DFT results

r²SCAN+rVV10 gives a (0001) slab of ZrAuGa (space group P$\bar{6}$m2) a ΔE_H* (functional used in this run) of -0.72 eV.